compound, functional, formation energy [eV/atom], observed
geikielite (TiMgO3), SevenNet-0 (machine-learned potential), -3.00, formation enthalpy = -1571.1 kJ/mol (298 K)